DFT results

* amorphous SiO2 with Si-CH3 at a density of 4.1 nm⁻², one impact of a neutral 50 eV Ar atom, incident along the normal, on a line that passes 0.98 Å from H 1.2 Å above the top and 1.54 Å from H 1.4 Å above the top, slab temperature 0 K, depth below the host's uppermost atom (above it counts as negative): r²SCAN molecular dynamics (remark: the total energy wasn't well conserved; one trajectory, not a mean; a learned potential made the glass) E_kin of the projectile at 0.8 fs 50.00 eV, E_kin of the projectile at 5 fs 49.77 eV, E_kin of the projectile at 9.2 fs 48.24 eV, E_kin of the projectile at 13.6 fs 43.55 eV, E_kin of the projectile at 18 fs 37.50 eV, E_kin of the projectile at 22.8 fs 32.25 eV
* ferroelectric orthorhombic HfO2, Sr-for-Hf substitution paired with a H interstitial defect (Sr_Hf–H_i), charge -3, C1 symmetry, local vibrational mode: the 2nd highest of 3: DFT-r2SCAN KE(defect H)/KE(mode) 0.96
* solid C9H27Ge3P (SMILES [CH3][Ge]([CH3])([CH3])[P]([Ge]([CH3])([CH3])[CH3])[Ge]([CH3])([CH3])[CH3]), molecular crystal, P21/c symmetry, primitive-cell Z = 4, hypothetical structure with the Si analogue as template: r²SCAN+rVV10//rev-vdW-DF2 (remark: the same calculation in rev-vdW-DF2 missed its lab check on differences between like compounds) ΔH_subl at T = 298 K 86.9 kJ mol⁻¹
* zinc-blende InP (F-43m), vanadium (V, which isn't a vacancy) on In's site, in its lowest form at each charge: DFT-r2SCAN defect relaxation volume for q = 0 -10.7 Å³, formation energy sensitivity to equibiaxial tensile strain in the (001) plane for the defect with charge 0, ∂E_form/∂ε 41 meV/%, slope of defect formation energy vs. axial tensile strain, uniaxial stress in the [110] direction, q = 0 21 meV/%
* w-AlN, Li-for-Al substitution paired with a Ti-for-Al substitution (Li_Al–Ti_Al), charge +1, spin 1, about C1 symmetry, nucleus: Al with 4 N at 1.87 to 1.89 Å, 1.89 Å from the atom with the most spin: r²SCAN on HSE06 geometries (remark: the ground state is unsure) quadrupole coupling constant CQ(²⁷Al) 3.55 MHz, integrated spin magnetization in the atom's Voronoi volume -0.003 electrons
* OH⁻-induced rupture of the Si–F bond of Si(OH)3-F in aqueous media, no additional explicit H2O molecules, 1 mol/L etchant, associative route: ωB97M-V/SMD//B3LYP-D4 (remark: this method missed its lab check; with so few waters the barrier may be far off) gas-phase electronic term ΔE‡_gas of the Gibbs energy of activation at 25 °C 20.4 kJ mol⁻¹, implicit-solvent correction to the activation free energy at 25 °C 31.3 kJ mol⁻¹, ΔZPE‡ at 25 °C -1.4 kJ mol⁻¹, thermal enthalpy contribution to the Gibbs free energy of activation at 25 °C -3.8 kJ mol⁻¹, ΔG‡ − ΔH‡ at 25 °C (entropic term, −TΔS‡) 9.9 kJ mol⁻¹
* a-In-Ga-O (cation ratio In:Ga = 1:5), Ga atom (bonded to 4 O at 1.77 to 1.88 Å), non-defective cell, melt-quench realization 4: LAK on r²SCAN geometries (remark: such values missed their lab check; a learned potential made the glass) NQCC C_Q for Ga-71 -16.2 MHz
* c-Si, substitutional C impurity paired with a F interstitial defect (C_Si–F_i), N↑ − N↓ equivalent to 0 μB at q = +1 and 1 μB at q = 0: HISS (remark: one charge is never the lowest (negative U); this method missed its lab check) charge-state transition level (0/+) referenced to the VBM 1.29 eV, charge-state transition level (0/+) under the CBM 0.13 eV
* a-In-Zn-O (cation ratio In:Zn = 5:1), O atom (neighbours In at 2.09 Å (which has 5 O), In at 2.09 Å (6 O), In at 2.11 Å (6 O)), no defects, quench #6, broadening = 1 eV, energy calibrated to expt. ZnO peak: r²SCAN with a full core hole (remark: not checked against measurements; a learned potential made the glass) O K-edge absorption cross section at the 1st of 3 peaks 0.90 Mb, O K-edge XAS peak cross-section (peak 2 of 3) 0.84 Mb, σ_abs at the 3rd of 3 O K-edge peaks 0.46 Mb
* bixbyite Y2O3, Co-for-Y substitution (Co_Y), at the Y site with 6 O neighbors (average distance 2.28 Å), spin moment 3 μB in the -1 charge state and 2 μB in the -2 charge state, with the -1 charge state in a metastable structure: DFT-r2SCAN (remark: a real capture probably passes through an excited state; one vibration describes it poorly; the carrier changes its orbital on the way; from an extrapolated curve; such barriers missed their lab check, and real ones can be far lower) electron capture barrier Eb (classical, CCD, initial charge state q = -1) 0.14 eV, nonradiative electron capture barrier in the Marcus approximation, charge state -1 before capture 0.08 eV
* the reaction SiH3CH3* → SiH2CH3* + H* on Si-terminated MnP-type RhSi(011) (axes b < a < c) precovered with 8.8 CH3 per nm², 1.58 nm² cell: rev-vdW-DF2 (remark: the layer has a lower arrangement that the search missed; the barrier may be too high, as the path starts above the reactants' lowest state; counts from the reactant's rearranged layer; the top may be too high, as its layer is in a higher form than the reactant's; the search may have missed a lower arrangement of the layer) d(Si–H) at the transition state for the bond being cleaved 1.67 Å, modulus of the imaginary harmonic frequency of the transition structure on a rigid slab 83 cm-1, Bader charge on the adsorbate in the transition state (net) 0.02 e, E_ZPE(TS) − E_ZPE(IS) 0.02 eV
* p(2×2) asymmetric-dimer phase of clean Si0.5Ge0.5(100), C atom (in C2H6Ga; bonded to 3 H and Ga; one of 2 alike) of reacted GaMe3 (split into C2H6Ga (on Ge) and CH3 (on Si)), surface coverage 0.82 nm⁻²: PBEsol ΔSCF on r²SCAN+rVV10 geometries (remark: its lab check passed, but had no case like this; one random arrangement of the alloy; other products may be lower) binding energy Eb of the carbon 1s level with respect to the vacuum level of the surface without adsorbates (calibrated to one measured line) 288.79 eV
* one Cl atom replacing one O atom in a-InGaZnO4 cooled at a rate of 3 K ps⁻¹, O site, d(Ga–O) = 1.89, 1.89, 1.92 Å in the defect-free cell: DFT-HSE06 (remark: a learned potential made the glass; not checked against measurements; one site in one model; includes a lasting rearrangement of the glass) Fermi level, counted upwards from the conduction band minimum, at which the ion takes two electrons and parts into a neutral O vacancy and a distant ion (charge +1) 0.88 eV
* shorted metal-ferroelectric-metal structure of Pca2_1 Hf0.5Zr0.5O2(001) with Mo(110) as top and bottom electrodes, 8 cation planes thick, ordered alloy, bcc Mo strained to fit the film, abrupt single-domain model, polarization counted from cubic fluorite, with Zr in place of all the outermost cations at its top interface, at the top electrode: PBEsol on r²SCAN+rVV10 geometries (remark: the same calculation in r2SCAN+rVV10 missed its lab check; includes any change in the interface's bonding) change in electron Schottky barrier height on polarization reversal (P away from minus toward the electrode) -0.36 eV
* cyclo[C(CH3)CHCCHCH] on Al-terminated D0₂₃-type ZrAl3(110): rev-vdW-DF2 d_min(C–Al), adsorbate C to surface Al 1.98 Å, maximum C-C bond length within the adsorbate 1.50 Å
* wurtzite GaN (P63mc), S on N's site next to a vacancy of Ga, charge -1, spin 1/2, about C1 symmetry, nucleus: Ga with 3 N at 1.92 to 1.94 Å and 1 S at 2.27 Å, 5.27 Å from the atom with the most spin: DD-PBE0 on HSE06 geometries (remark: the isotropic part lacks core polarization) gallium-69 contact hyperfine constant 11.2 MHz, anisotropic part (A∥ − a_iso)/2 of the ⁶⁹Ga hyperfine interaction 2.84 MHz
* initially bare a-Al2O3 with 2.7 HBr adsorbed per nm², removal of one surface atom as AlBr3(g), 1.11 nm² supercell: rev-vdW-DF2//r²SCAN+rVV10 (remark: not checked against measurements; a rebuilt layer, which a real surface needn't reach; an upper bound; one patch of a glass that a learned potential made) energy required for removal at the least strongly held site found, any ligands being taken from the surface 6.78 eV
* Ru (P63/mmc), randomly placed Mn atoms on Ru sites, 12.0 per 100 lattice sites, begun with parallel moments, atoms at rest, averaged over directions, two spin channels in parallel: r²SCAN + Kubo-Greenwood on PBEsol geometries (remark: spin mixing could raise it; functionals differ widely on it; some moments ended antiparallel, which may not be the lowest order; this functional tends to overestimate metals' moments) residual (zero-temperature) resistivity 26.5 μΩ-cm, residual resistivity per unit defect concentration 2.2 μΩ cm per % of sites
* aqueous YF2(H2O)-OY(OH)2(H2O) + H2O2 reaction (Y–O cleaved, etchant O–O bond preserved, Y2O3 cluster model), 3 additional explicit H₂O, etchant at 1 mol L⁻¹, path starting with binding of the new group at the metal center: PBE0-D3(BJ)/SMD//B3LYP-D4 (remark: this method missed its lab check; the change with temperature is unreliable; the metal has fewer neighbors than in many solids, so may react far more easily than its film; the metal may hold too few waters; ωB97M-V's barriers on metals are below measured ones; forms with a further bridge, which can be much lower, were left out) log10 of the Eyring rate constant per bond (s⁻¹) at 80 °C and 1 M etchant 7.2
* polar Pca2₁ Hf0.75Zr0.25O2 containing Ca on 3.12% of cation sites together with compensating O-site vacancies on 1.56% of O sites, fully relaxed, single Hf23Zr8CaO63 SQS: DFT-HSE06 (remark: not checked against measurements) a-axis lattice parameter 5.254 Å, lattice constant b 5.044 Å, lattice parameter c 5.086 Å
* 5-layer stack of BN in Ab Bc Cb Ba Ac stacking, atomic planes listed from the bottom, A/B/C for anions and a/b/c for cations: rev-vdW-DF2 (remark: not checked against measurements; this method probably binds layers somewhat too strongly) interlayer binding energy Eb per interface 21.26 meV/Å²
* CHCHC adsorbed on CsCl-type RuSi(110), Ru/Si termination, Si precoverage 14.4 nm⁻², supercell area of 0.97 nm²: rev-vdW-DF2 (remark: this method missed its lab check on clean surfaces) ΔE_form (ref. CH4(g) and H2(g)) 3.57 eV, change in adsorption energy relative to the clean surface (positive = weaker binding) -0.25 eV
* O vacancy close to the o-HfO2(100)/a-Al2O3 heterointerface, 0.0 Å into the amorphous Al2O3 from interface 1, total charge +1, reaction: H in the O vacancy → the vacancy + H on a nearby anion: r²SCAN + transition-state theory with a kT/h prefactor (remark: one path at one site in one model; not checked against measurements) lg(kf/s⁻¹), ZPE-corrected, at 125 °C -20.4, lg(kf/s⁻¹), ZPE-corrected, at 400 °C -6.5
* the gas-phase abstraction Rh(EtCp)(chd) + Br → Rh(cyclo[CH2CHCHCHCHCH])(EtCp) + HBr, chd: 1,3-cyclohexadiene: transition-state theory with Eckart tunneling on ωB97M-V//ωB97X-D3(BJ) (remark: not checked against measurements; overstated, as the saddle lies below the reactants) log10 k at 100 °C (high-pressure limit, k in cm³ molecule⁻¹ s⁻¹) -11.4, log10 k at 200 °C (high-pressure limit, k in cm³ molecule⁻¹ s⁻¹) -11.6, log10 k at 300 °C (high-pressure limit, k in cm³ molecule⁻¹ s⁻¹) -11.7, log10 k at 400 °C (high-pressure limit, k in cm³ molecule⁻¹ s⁻¹) -11.7